Simulation summary

Compound  Space group  Theory  Remark  Energy of mixing from LiC and NaC in the Immm structure [meV/atom]
ordered Na$_{0.5}$Li$_{0.5}$C  Imm2  r2SCAN+D3(BJ)  doubtful: it includes the strain energy of another functional's geometry  64.12